Computed values

When β-quartz SiO₂ (+1.2% strain applied along the [0001] axis) is calculated with r2SCAN, the energy relative to the unstrained cell is 0.656 meV/atom and the uniaxial stress, positive in tension is 1.309 GPa.

When PbHfS₃ in R3̄ (shear strain of +0.75% between the [112̄0] and [0001] directions) is calculated with PBEsol, the energy relative to the unstrained cell is 0.081 meV/atom and the shear stress is 0.147 GPa.

When Pt₉AuSn₂ in P4/mmm (biaxially strained by +3% in the (001) plane) is calculated with HSE06 (remark: doubtful), the energy relative to the unstrained cell is 10.72 meV/atom.

When CdGa₃ in Cmmm (uniaxial strain ∥ [010]: +2%, transverse dimensions constant) is calculated with SevenNet-0 (machine-learned potential), the energy relative to the unstrained cell is 0.917 meV/atom and the uniaxial stress, positive in tension is 0.703 GPa.

When Pt₅Cu₇ in Cm (biaxially strained by -3% in the (001) plane) is calculated with MEAM (force field), the energy relative to the unstrained cell is 12.55 meV/atom and the mean in-plane stress, positive in tension is -5.426 GPa.

We ran MEAM (force field) on Pt₂Al₃ in P3̄m1 (-2.4% strain applied along the [0001] axis) and found that its energy relative to the unstrained cell is 7.841 meV/atom and its uniaxial stress, positive in tension is -6.694 GPa.

When NbNi2Al8 in Immm (+3% biaxial strain in the (100) plane) is calculated with r2SCAN+rVV10, the energy relative to the unstrained cell is 15.58 meV/atom and the mean in-plane stress, positive in tension is 5.506 GPa.

We ran SevenNet-l3i5 (machine-learned potential) on corundum-type Mg4Ta2O9 in P-3c1 (-1% biaxial strain in the (11-20) plane) and found that its energy relative to the unstrained cell is 1.856 meV/atom and its mean in-plane stress, positive in tension is -2.697 GPa.

We ran SevenNet-0 (machine-learned potential) on Ca₂MoO₅ in C2 (biaxially strained by -2.25% in the (001) plane) and found that its energy relative to the unstrained cell is 5.331 meV/atom and its mean in-plane stress, positive in tension is -2.452 GPa.

We ran MACE-MPA-0 (machine-learned potential) on MgTa2O6 in P42/mnm (-4.5% biaxial strain in the (001) plane, other dimensions held) and found that its energy relative to the unstrained cell is 64.50 meV/atom and its mean in-plane stress, positive in tension is -21.55 GPa.

When Ba₂Ag₄Sn₃P in P4̄m2 (shear strain of +3% between the [110] and [001] directions) is calculated with SevenNet-0 (machine-learned potential), the energy relative to the unstrained cell is -0.547 meV/atom and the shear stress is -0.008 GPa.

We ran PET-OMat-S (machine-learned potential) on AuPd₂CuSn₂ in P3m1 (+0.5% strain applied along the [11̄00] axis) and found that its energy relative to the unstrained cell is -0.065 meV/atom and its uniaxial stress, positive in tension is -0.222 GPa.

When C₆H₄F₈N₂O₆ in P1̄ (biaxially strained by -0.8% in the (100) plane) is calculated with rVV10, the energy relative to the unstrained cell is 0.160 meV/atom and the mean in-plane stress, positive in tension is -0.335 GPa.

We ran PBEsol on Ge7Si in P-4m2 (-0.8% biaxial strain in the (001) plane) and found that its energy relative to the unstrained cell is 1.154 meV/atom and its mean in-plane stress, positive in tension is -1.052 GPa.

We ran SevenNet-l3i5 (machine-learned potential) on a sheet of NbMoS4 (+1% biaxial strain in its plane) and found that its energy relative to the unstrained cell is 2.690 meV/atom and its mean in-plane stress, positive in tension is 1.377 N/m.

When Nb₂AlC MAX phase in P6₃/mmc (+3.6% strain applied along the [112̄0] axis) is calculated with PET-MAD-S 1.6 (machine-learned potential), the energy relative to the unstrained cell is 13.65 meV/atom and the uniaxial stress, positive in tension is 8.060 GPa.

When Zr₂TiPtS₈ in P2/m (+2.4% strain applied along the [010] axis) is calculated with SevenNet-l3i5+D3(BJ) (machine-learned potential), the energy relative to the unstrained cell is 4.083 meV/atom and the uniaxial stress, positive in tension is 2.774 GPa.

We ran r2SCAN on Ga2B5N6P in R3m (+2% biaxial strain in the (0001) plane, other dimensions held) and found that its energy relative to the unstrained cell is 11.08 meV/atom and its mean in-plane stress, positive in tension is 10.93 GPa.

We ran rigid-ion Morse (force field) on BaSr2Ti3O9 in P4/mmm (+0.5% biaxial strain in the (100) plane) and found that its energy relative to the unstrained cell is 0.435 meV/atom and its mean in-plane stress, positive in tension is 1.145 GPa.

When Ti₂NbSb in Ama2 (biaxially strained by -0.75% in the (001) plane) is calculated with PET-OMat-S (machine-learned potential), the energy relative to the unstrained cell is 0.932 meV/atom and the mean in-plane stress, positive in tension is -1.106 GPa.

When Pb₄SnS₃Se₂ in I4/mmm (biaxially strained by +2.4% in the (110) plane) is calculated with MACE-MPA-0 (machine-learned potential), the energy relative to the unstrained cell is 10.43 meV/atom and the mean in-plane stress, positive in tension is 2.259 GPa.

We ran MACE-MPA-0 (machine-learned potential) on In₂AlPAs₂ in Pm (+1% strain applied along the [001] axis) and found that its energy relative to the unstrained cell is 0.813 meV/atom and its uniaxial stress, positive in tension is 0.988 GPa.

When GeSiO₄ in I4₁md (biaxially strained by -3% in the (001) plane) is calculated with rigid-ion Morse (force field), the energy relative to the unstrained cell is 25.10 meV/atom and the mean in-plane stress, positive in tension is -15.91 GPa.

When CO₂ phase III (biaxially strained by +1.5% in the (010) plane) is calculated with rVV10, the energy relative to the unstrained cell is 0.331 meV/atom and the mean in-plane stress, positive in tension is 0.249 GPa.